DFT results

| Crystal | Symmetry | System | Functional | Calculated bandgap energy [eV] |
|---|---|---|---|---|
| Cd3ZnSe4 | Amm2 | +2.4% shear strain between [010] and [100] | r2SCANh | 1.64 |
| TaNb2Au6 | R-3m, rhombohedral | at 6 GPa | PBEsol+DMFT | 0.00 |